formula & functional & surface free energy [J m⁻²] & clearing threshold in Δμ [eV] & distance to the nearest boundary in the phase diagram [eV] & ΔE$_{seg}$ [eV] \\
\hline
Sb solute in (001)-oriented Si in contact with H at Δμ = −0.2 eV & r2SCAN & 0.520 & -1.06 & 0.032 & -1.34 \\